{"formula": "elementary step *AlH2(N(CH3)2) → *AlH2 + *N(CH3)2 on the Al termination of Al3Ta(110)", "xc": "optB88-vdW//rev-vdW-DF2", "remark": "the same calculation in rev-vdW-DF2 missed its lab check", "activation barrier from the adsorbed reactant [eV]": 1.00, "energy of the transition state relative to the gas-phase reactant [eV]": -1.43}
{"formula": "gas-phase electron–PdCl2 collision process yielding the PdCl⁺ fragment ion, a neutral Cl atom and 2 free electrons", "xc": "ωB97M-V//ωB97X-D3(BJ)", "remark": "not checked against measurements", "thermochemical threshold energy at 0 K [eV]": 11.88}
{"formula": "monoclinic HfO2", "case": "oxygen divacancy (Va_O–Va_O), charge -1, spin 1/2, on the O site with 4 Hf at a mean 2.20 Å and the O site with 4 Hf at a mean 2.20 Å, about Ci symmetry, nucleus: Hf with 7 O at 2.02 to 2.25 Å, 3.91 Å from the atom with the most spin, mean of 2 alike", "xc": "PBEsol on HSE06 geometries", "net spin on the atom (in its Voronoi cell) [electrons]": 0.002}
{"formula": "rutile-type TiO2", "case": "(110) film at +2% biaxial strain, space group Ima2", "xc": "r²SCAN+rVV10", "remark": "not checked against measurements", "mean bond length of Ti [Å]": 1.959, "shortest bond of Ti [Å]": 1.850, "effective coordination number of Ti": 5.7, "largest displacement of Ti from its ideal site [Å]": 0.17, "largest displacement of O from its ideal site [Å]": 0.02}
{"formula": "Ni", "case": "Va_Ni-mediated Al_Ni diffusion, path: the lowest for long-range travel", "xc": "RPBE", "remark": "a rival form or path lies close; this method missed its lab check", "migration barrier at a hydrostatic volume change of -1.5% [eV]": 1.114, "migration barrier at a hydrostatic volume change of +1.5% [eV]": 1.050, "migration barrier at -2% biaxial strain in the (111) plane in the most favourable orientation [eV]": 1.123, "migration barrier at +2% biaxial strain in the (111) plane in the most favourable orientation [eV]": 1.022, "migration barrier at -1% strain under uniaxial stress along [100] in the most favourable orientation [eV]": 1.047, "migration barrier at +1% strain under uniaxial stress along [100] in the most favourable orientation [eV]": 1.013}
{"formula": "diamond cubic Si", "sg": "Fd-3m", "case": "Pd on Si's site, charge -1, spin 1/2, about C1 symmetry, nucleus: Si with 4 Si at 2.34 to 2.36 Å, 3.88 Å from the atom with the most spin", "xc": "DD-PBE0 on HSE06 geometries", "remark": "not the lowest state that a search found; the ground state is unsure", "net spin on the atom (in its Voronoi cell) [electrons]": 0.041}
{"formula": "splitting of CH3C(CH)NC(CH3)(O)NC(CH2)CH2* into co-products CH3C(CH)NC(CH3)O* and CH2C(CH2)N* on the (111) face of copper", "xc": "harmonic transition-state theory on rev-vdW-DF2", "remark": "this method missed its lab check on barriers", "log10 of the forward rate constant in s⁻¹ (200 °C)": 9.7, "log10 of the forward rate constant in s⁻¹ (300 °C)": 10.4, "log10 of the forward rate constant in s⁻¹ (400 °C)": 10.8, "log10 of the backward rate constant in s⁻¹ (300 °C, per site at unit coverages)": 5.9}
{"formula": "splitting of surface-bound SiH3Cl into adsorbed SiH2Cl and one hydrogen adatom on the silicon-terminated (112) face of tetragonal MoSi2 precovered with 14.5 fluorine atoms per square nanometer", "case": "1.24 nm² surface supercell", "xc": "harmonic transition-state theory on r²SCAN+rVV10//rev-vdW-DF2", "remark": "the same calculation in rev-vdW-DF2 missed its lab check on clean surfaces' barriers; the layer has a lower arrangement that the search missed; the surface itself rearranges; the layer rearranges into a higher form than its reference, and a lower one may exist; may include a further rebuilding of the surface", "log10 of the reaction probability per collision from the gas (300 °C, if the layer doesn't block it)": -11.4}